orthorhombic Bi4O4Se3 (Amm2); r2SCAN+rVV10; V/N: 19.5 A^3/atom
Ca2Co2GeN (Immm); r²SCAN; V/N: 17.2 A^3/atom